Simulation summary

DFT (r2SCAN) predicts that YNbO$_2$(SeO$_3$)$_2$ (space group Cmce, orthorhombic) (remark: has imaginary modes; without LO-TO splitting) has a highest zone-center phonon of 951 cm⁻¹.